We ran r2SCAN+rVV10 on one Br atom on free-standing monolayer 1H-MoS2 with two S vacancies, one in each face and as close as they can be (remark: r2SCAN+rVV10 missed the one such barrier measured; bonds of the sheet break open; new bonds form within the sheet) and found that its energy relative to the free atom (at the transition state for passing through) is 0.83 eV, its energy relative to ½ Br2 (at the transition state for passing through) is 1.98 eV and its energy relative to an adatom on the pristine sheet (at the transition state for passing through) is 1.54 eV.
When CHCCCH adsorbed on Ir(100) is calculated with RPBE//rev-vdW-DF2 (remark: the same calculation in rev-vdW-DF2 missed its lab check), the adsorption energy (negative if bound) is -3.90 eV and the formation energy (against CH4(g) and H2(g)) is 5.11 eV.
When the gas-phase dissociative electron attachment e⁻ + Co(MeCp)(chd) → Co(chd) + MeCp⁻ (chd: 1,3-cyclohexadiene) is calculated with B2GP-PLYP-D3(BJ)//ωB97X-D3(BJ) (remark: not checked against measurements; the double hybrid and the other functionals disagree; a ground state's spin is unsure; spin-contaminated), the thermochemical threshold energy at 0 K is 4.29 eV.
We ran RPBE//rev-vdW-DF2 on the reaction HBr* → Br* + H* on Mo(321) precovered with 7.2 Br per nm² (1.11 nm² cell) (remark: the saddle is mainly another motion than the bond's breaking; the clean surface's value is doubtful) and found that its energy of the transition state less that on the clean surface, both relative to the gas is 0.66 eV.
We ran r2SCAN meta-GGA on polar orthorhombic Hf0.5Zr0.5O2 (space group Pca2_1) with 6.25% of the cations replaced by La and 3.12% of the anions replaced by Cl (zero pressure, single Hf15Zr15La2O62Cl2 SQS realization, uniform (no nucleation or domain walls) switching through the tetragonal phase) (remark: the same calculation in r2SCAN+rVV10 missed its lab check; the tetragonal structure is distorted; real films switch at far lower fields) and found that its intrinsic coercive field from the path's steepest slope (forward) is 14.5 MV/cm and its intrinsic coercive field from the path's steepest slope (backward) is 13.2 MV/cm.
We ran DD-RSH-CAM on Re on Dy's site in Dy2O3 in Ia-3 (on the 8a site with 6 O neighbours at a mean 2.28 Å) and found that its distance from the Re atom to its nearest neighbour, O (charge +4) is 1.86 Å, its displacement of the Re atom from the lattice site (charge +4) is 0.00 Å, its distance from the Re atom to its nearest neighbour, O (charge +3) is 1.92 Å, its displacement of the Re atom from the lattice site (charge +3) is 0.00 Å, its distance from the Re atom to its nearest neighbour, O (charge +2) is 1.96 Å and its displacement of the Re atom from the lattice site (charge +2) is 0.00 Å.
When the gas-phase dissociative ionization e⁻ + PH(NEt2)2 → P(NEt2)2 + H⁺ + 2 e⁻ is calculated with ωB97M-V//ωB97X-D3(BJ) (remark: not checked against measurements), the thermochemical threshold energy at 0 K is 16.65 eV.
We ran r2SCAN+rVV10 on the reaction Y-O + HBr → Y-Br + H-O of one molecule with one Y-O bond in Y2O3 glass (at one 2.28 Å bond picked for a low transition state and for a low product, with the attacked Y bonded to 5 O, and the leaving O to 4 Y at angles of 92°, 92° and 132° to the bond) (remark: a learned potential made the glass; the molecule falls apart with no barrier; the attacked bond doesn't fully break) and found that its calculated gap of the cell at Γ (in the product) is 4.10 eV.
When Bi on S's site in stibnite Sb2S3 in Pnma (on the 4c site with 3 Sb neighbours at a mean 2.75 Å) is calculated with r2SCAN+rVV10, the distance from the Bi atom to its nearest neighbour, S (charge +7) is 2.51 Å, the displacement of the Bi atom from the lattice site (charge +7) is 0.63 Å, the distance from the Bi atom to its nearest neighbour, S (charge +5) is 2.54 Å, the displacement of the Bi atom from the lattice site (charge +5) is 1.63 Å, the distance from the Bi atom to its nearest neighbour, S (charge +3) is 2.56 Å and the displacement of the Bi atom from the lattice site (charge +3) is 1.65 Å.
We ran binary-encounter-Bethe (BEB) theory on G0W0 levels//ωB97X-D3(BJ) on gaseous InCl2(dmp) (name: dichloro(3-dimethylaminopropyl)indium) (remark: not checked against measurements) and found that its electron-impact ionization rate coefficient (Maxwellian electrons, kT = 2 eV) is 6.5e-16 m³/s, its electron-impact ionization rate coefficient (Maxwellian electrons, kT = 3 eV) is 5.5e-15 m³/s, its electron-impact ionization rate coefficient (Maxwellian electrons, kT = 5 eV) is 3.7e-14 m³/s and its electron-impact ionization rate coefficient (Maxwellian electrons, kT = 10 eV) is 1.9e-13 m³/s.
When the gas-phase dissociation NbCl5(PMe3) → NbCl5 + PMe3 is calculated with PBE0-D3(BJ)//ωB97X-D3(BJ) (remark: not checked against measurements), the bond dissociation energy at 0 K is 1.40 eV.
We ran RPBE//rev-vdW-DF2 on a 1,5-cyclooctadiene (cod) adlayer on Rh(100) (1.82 nm² cell, cod: 1,5-cyclooctadiene) (remark: not checked against measurements) and found that its mean adsorption energy per adsorbate (negative if bound) (0.6 per nm²) is -0.34 eV, its mean adsorption energy per adsorbate (negative if bound) (1.1 per nm²) is -0.28 eV, its mean adsorption energy per adsorbate (negative if bound) (1.7 per nm²) is 0.08 eV, its mean adsorption energy per adsorbate (negative if bound) (2.2 per nm²) is 0.28 eV, its mean adsorption energy per adsorbate (negative if bound) (2.8 per nm²) is 0.03 eV and its mean adsorption energy per adsorbate (negative if bound) (3.9 per nm²) is 0.96 eV.
We ran transition-state theory on rev-vdW-DF2 with r2SCAN+rVV10's prefactor on a single Sn adatom on Si(100)-(2×1), with one Cl on each dimer atom (remark: the same calculation in r2SCAN+rVV10 missed its lab check on barriers; the adatom is metastable, as it's lower once it enters or rearranges the surface) and found that its rate per path of hopping in the second easiest direction (25 °C) is 0.0095 s⁻¹, its rate per path of hopping in the second easiest direction (100 °C) is 6.9 s⁻¹, its rate per path of hopping in the second easiest direction (250 °C) is 13000 s⁻¹ and its rate per path of hopping in the second easiest direction (400 °C) is 800000 s⁻¹.
When the reaction Mo(C6H6)2* → Mo(cyclo[CCHCHCHCHCH])(C6H6)* + H* on Si-terminated tetragonal MoSi2(112) precovered with 6.1 Cl per nm² (slab cell with a surface area of 1.65 nm²) is calculated with rev-vdW-DF2 (remark: this method missed its lab check on clean surfaces' barriers; the surface itself rearranges; includes a transfer of charge that depends on the cell, and is probably overstated; the layer rearranges into a higher form than its reference, and a lower one may exist; the search may have missed a lower arrangement of the layer; may include a further rebuilding of the surface; only an estimate, as no saddle converged), the activation barrier from the adsorbed reactant is 1.35 eV.
We ran HSE06 on r2SCAN geometries on an O atom (of a hydroxyl; neighbours In at 2.22 Å (which has 5 O), In at 2.23 Å (5 O), In at 2.23 Å (6 O); H at 1.019 Å; 1.02 Å from the defect) at interstitial H (charge +1; as a hydroxyl; nearest metals Ga at 2.4 Å, In at 2.6 Å, In at 2.6 Å, In at 2.7 Å and In at 2.9 Å) in amorphous indium-gallium oxide (1:1 In:Ga) (remark: such values missed their lab check; a learned potential made the glass) and found that its quadrupole coupling C_Q of ¹⁷O is -3.30 MHz and its field-gradient asymmetry η is 0.84.
When Ag on Sb's site in rhombohedral Sb2Te3 in R-3m is calculated with HSE06 hybrid DFT (remark: a further charge may be stable; this method missed its lab check), the highest stable charge is 0.00 e and the lowest stable charge is -2 e.
When a Ga–S defect pair (Ga_Ge–S_Ge) in α-Ge (net magnetization 0 μB (q = +1), 1 μB (q = 0)) is calculated with DD-r2SCAN (remark: depends on the cell's size; from an extrapolated curve; such barriers missed their lab check, and real ones can be far lower), the classical capture barrier from the configuration-coordinate curves (electron capture at charge +1) is 0.43 eV.
We ran r2SCAN+rVV10 on the reaction H2O(g) → OH* + H* (dissociative adsorption) at the two atoms of one dimer (bare Si and bare Si) on otherwise H-covered 3C-SiC(001)-2×1 (1.52 nm² cell) (remark: this method missed its lab check on barriers) and found that its activation barrier (from the adsorbed state) is 0.34 eV, its transition-state energy (relative to the separated reactants) is -0.95 eV and its reverse barrier is 3.05 eV.
We ran r2SCAN meta-GGA on an O vacancy near the interface of amorphous La2O3 on amorphous HfO2 (4.9 Å into the amorphous La2O3 from interface 1, at a site bonded to 4 La) (remark: one site in one model; the glass itself may hold the carrier; a lower electronic state wasn't relaxed; the same calculation in HSE06 missed its lab check) and found that its transition level above valence band of amorphous La2O3 (0/-1) is 3.61 eV.
When a N–vacancy defect pair (N_O–V_O) in bixbyite In2O3 (total spin moment of 0 μB in the +3 charge state and 1 μB in the +2 charge state, with a metastable structure in the +2 charge state) is calculated with DD-r2SCAN (remark: one charge is never the lowest (negative U); the pair isn't bound at some charges; from an extrapolated curve; such barriers missed their lab check, and real ones can be far lower), the classical capture barrier from the configuration-coordinate curves (electron capture at charge +3) is 0.00 eV and the Marcus capture barrier (electron capture at charge +3) is 0.00 eV.
When the recoil ejection of O from the surface of clean Ru(10-10) + 17.4 O/nm² (0.92 nm² slab at 0 K, outermost O with 2 bonds to substrate Ru, launched at 6.749 eV along the outward normal, single run) is calculated with r2SCAN molecular dynamics, the gain in potential energy (at 6.14 fs) is 1.17 eV, the gain in potential energy (at 13.39 fs) is 3.17 eV, the gain in potential energy (at 22.59 fs) is 4.42 eV, the gain in potential energy (at 34.46 fs) is 5.24 eV, the gain in potential energy (at 49.48 fs) is 5.62 eV and the gain in potential energy (at 72.99 fs) is 5.77 eV.
When the ligand transfer F* + SiHCl3 → Cl* + SiHFCl2, which hands Cl to a top Zn atom (originally bonded to 4 F and 1 O) on fluorinated wurtzite ZnO (10-10) surface with an F coverage of 11.9 nm⁻² (1.34 nm² slab cell) is calculated with rev-vdW-DF2//r2SCAN+rVV10 (remark: not checked against measurements; the ligand ends on another atom; the surface is metastable, as it has a lower form), the reaction energy (from the most strongly bound state found to the separated products) is 0.37 eV.
When an O atom (of a hydroxyl; neighbours Ga at 1.94 Å (which has 5 O), In at 2.31 Å (6 O); H at 0.968 Å; 0.97 Å from the defect) at interstitial H (charge +1; as a hydroxyl; nearest metals Ga at 2.4 Å, Ga at 2.6 Å, In at 2.8 Å, In at 3.1 Å and Zn at 3.3 Å) in low-density non-crystalline InGaZnO4 (mass density 5.24 g/cm³) is calculated with LAK ΔSCF on r2SCAN geometries (remark: a learned potential made the glass; includes a lasting rearrangement of the glass; without the cell's charged background, about 0.2 eV higher per unit of positive charge), the core-level O 1s binding-energy shift (relative to its element's mean in the defect-free film) is 1.51 eV.
When CH2NH(ads) → CH2N(ads) + H(ads) on CoSi2(110) with mixed Co/Si termination is calculated with optB88-vdW//rev-vdW-DF2 (remark: the same calculation in rev-vdW-DF2 missed its lab check), the activation barrier from the adsorbed reactant is 1.43 eV and the energy of the transition state relative to the gas-phase reactant is -0.57 eV.